Calculated properties

| Formula | Symmetry | Functional | Result |
|---|---|---|---|
| CsDyMgTe3 | Cmcm, no. 63 | r2SCAN+rVV10 | nearest neighbours (Mg–Te) 2.75 Å; nearest neighbours (Dy–Te) 3.10 Å; nearest neighbours (Cs–Te) 3.81 Å |
| C11H11IN2O2 | P-1 | r2SCAN+rVV10 | nearest neighbours (C–I) 2.10 Å |
| Rb2YNpSe4 | P2/m | r2SCAN+rVV10 | nearest neighbours (Y–Se) 2.89 Å; nearest neighbours (Np–Se) 2.95 Å; nearest neighbours (Rb–Se) 3.40 Å |
| FeNi3 | Imm2, no. 44 | DFT (r2SCAN) | nearest neighbours (Fe–Ni) 2.48 Å; nearest neighbours (Ni–Ni) 2.48 Å |
| YRh2Ga3 | P6/mmm, no. 191 | DFT (r2SCAN) | nearest neighbours (Rh–Ga) 2.56 Å; nearest neighbours (Y–Rh) 3.09 Å |
| TlScGeBr6 | P312, no. 149 | r2SCAN+rVV10 | nearest neighbours (Sc–Br) 2.65 Å; nearest neighbours (Ge–Br) 2.78 Å; nearest neighbours (Tl–Br) 3.24 Å |
| TlZnInS3 | P21/m, no. 11 | r2SCAN+rVV10 | nearest neighbours (Zn–S) 2.31 Å; nearest neighbours (In–S) 2.59 Å; nearest neighbours (Tl–S) 3.13 Å |
| C12H13IN2O4 | P21, no. 4 | r2SCAN+rVV10 | nearest neighbours (H–O) 0.98 Å; nearest neighbours (H–N) 1.01 Å; nearest neighbours (C–H) 1.08 Å; nearest neighbours (C–O) 1.26 Å; nearest neighbours (C–N) 1.33 Å; nearest neighbours (C–C) 1.36 Å |